Simulation summary

A Zn atom (bonded to 4 O; to 5 O without the defect; 3.46 Å from the defect) at an O vacancy (charge +2; the missing O was bonded to 2 In and 1 Zn; nearest metals In at 2.0 Å, In at 2.1 Å, Zn at 2.8 Å, Zn at 3.5 Å and Ga at 3.6 Å) in InGaZnO$_4$ in the amorphous state was studied in HSE06 on r2SCAN geometries (remark: such values missed their lab check; a learned potential made the glass; includes a lasting rearrangement of the glass), where its quadrupole coupling C_Q of ⁶⁷Zn equals -27.9 MHz.